Calculated properties

Q: What does RPBE + defect scattering theory give for an Al vacancy in Al<sub>3</sub>Hf in I4/mmm (Al 4d site, D0_22 structure) (remark: not checked against measurements)?
A: The direction-averaged residual resistivity per atomic percent in the dilute limit is 20.1 μΩ cm per at.%.

Q: What does RPBE + defect scattering theory give for Cl on Si's site in TiSi2 in Fddd (with a the shortest axis and c the longest) (remark: not checked against measurements)?
A: The direction-averaged residual resistivity per atomic percent in the dilute limit is 10.1 μΩ cm per at.%.

Task: estimate the PBEsol + defect scattering theory result for an I substitutional in Cu (copper) in Fm-3m.
Answer: residual resistivity increase per at.% of defects, dilute limit 9.20 μΩ cm per at.%

Q: What does PBEsol + defect scattering theory give for Fe on the Al site in CuAl<sub>2</sub> (copper dialuminide) in I4/mcm (remark: not checked against measurements)?
A: The direction-averaged residual resistivity per atomic percent in the dilute limit is 10.2 μΩ cm per at.%.